Computed values

KYTe2 (10-10) in R-3m, rhombohedral, 12.8 Å film
functional: DFT (r2SCAN)
mean distance to the nearest neighbour: 3.097 Å
distance between the film's outermost nuclei: 12.26 Å
shortest distance between two atoms: 2.860 Å

VPt4 (100) in I4/m, tetragonal, 9.2 Å film
functional: DFT (r2SCAN)
mean distance to the nearest neighbour: 2.639 Å
distance between the film's outermost nuclei: 8.390 Å
shortest distance between two atoms: 2.621 Å

Ir2O2F3, (001) film, about 11 Å thick (on the ordered crystal's own axes), with Cl for the outermost F
functional: DFT (PBEsol)
mean distance to the nearest neighbour: 1.971 Å
height between the outermost atoms: 11.72 Å
distance from a replaced site to the nearest atom of the rest of the film: 2.236 Å

In2SSeTe in Cm, monoclinic, ultrathin sheet, 2 layers
functional: rVV10
mean distance to the nearest neighbour: 2.719 Å
height between the outermost atoms: 16.37 Å
mean spacing of the layers: 9.715 Å

V4Au2CN in P-3m1, (10-10) surface, 5.0 Å film
functional: DFT (r2SCAN)
remark: doubtful
mean distance to the nearest neighbour: 2.146 Å
distance between the film's outermost nuclei: 3.947 Å
shortest distance between two atoms: 1.953 Å

tetragonal U3Si (101), 9.7 Å film
functional: DFT (r2SCAN)
mean distance to the nearest neighbour: 2.736 Å
distance between the film's outermost nuclei: 7.673 Å
shortest distance between two atoms: 2.601 Å

Pt2Pd8Bi in C2/m, (100) surface, 20.7 Å film
functional: DFT (r2SCAN)
mean distance to the nearest neighbour: 2.726 Å
distance between the film's outermost nuclei: 19.78 Å
shortest distance between two atoms: 2.617 Å

CoAlF6 in R-3, (10-10) surface, 7.2 Å film
functional: DFT (r2SCAN)
mean distance to the nearest neighbour: 1.745 Å
distance between the film's outermost nuclei: 8.136 Å
shortest distance between two atoms: 1.626 Å

VHf3NbC5 (010) in Imm2, orthorhombic, 9.0 Å film
functional: DFT (r2SCAN)
mean distance to the nearest neighbour: 2.176 Å
distance between the film's outermost nuclei: 6.931 Å
shortest distance between two atoms: 1.981 Å

ScRuPtSn (100) in I-4m2, tetragonal, 6.4 Å film
functional: DFT (r2SCAN)
mean distance to the nearest neighbour: 2.673 Å
distance between the film's outermost nuclei: 4.892 Å
shortest distance between two atoms: 2.561 Å

In2SnTeO8 (010) in Cmmm, orthorhombic, 3.5 Å film
functional: hybrid DFT (HSE06)
mean distance to the nearest neighbour: 1.988 Å
distance between the film's outermost nuclei: 2.513 Å
shortest distance between two atoms: 1.924 Å

Cu2MoCl6 in R3, rhombohedral, ultrathin sheet, 2 layers
functional: r2SCAN+D3(BJ)
mean distance to the nearest neighbour: 2.231 Å
height between the outermost atoms: 8.672 Å
mean spacing of the layers: 5.781 Å

SrPd2P4 (100) in I4/mmm, tetragonal, 13.8 Å film
functional: DFT (r2SCAN)
mean distance to the nearest neighbour: 2.357 Å
distance between the film's outermost nuclei: 13.55 Å
shortest distance between two atoms: 2.175 Å

Nb2MoCo (110) in Fm-3m, cubic, 8.8 Å film
functional: DFT (PBEsol)
mean distance to the nearest neighbour: 2.604 Å
distance between the film's outermost nuclei: 6.565 Å
shortest distance between two atoms: 2.507 Å

VWGe4 (101) in P4/mmm, tetragonal, 9.1 Å film
functional: DFT (r2SCAN)
mean distance to the nearest neighbour: 2.618 Å
distance between the film's outermost nuclei: 8.165 Å
shortest distance between two atoms: 2.565 Å

ThIrBi (110) in F-43m, cubic, 12.0 Å film
functional: DFT (r2SCAN)
mean distance to the nearest neighbour: 2.829 Å
distance between the film's outermost nuclei: 10.06 Å
shortest distance between two atoms: 2.663 Å